Computed values

r2SCAN meta-GGA gives Ba2Pd2Ag (C2/m) a cell length a of 7.591 angstrom, a cell length b of 9.455 angstrom, a c-axis lattice parameter of 4.880 angstrom, a ρ_calc of 7.368 g/cm^3, an average nearest-neighbor distance ⟨d_NN⟩ of 2.996 angstrom and an average distance between Ba and its 15 nearest neighbours of 3.592 angstrom.
B1WC gives Mg2Zn2S3Se (R3m) (on the lattice of Cd2Zn2S3Se) a calculated bandgap energy of 2.62 eV.
HSE06 hybrid DFT predicts that TlGa3Al2As6 (P3m1) has a cell volume per atom of 24.0 Å3/atom.
DFT-LDA predicts that barium digermanate (BaGe2O5) (C2/c) has a calculated minimum direct energy gap of 2.252 eV.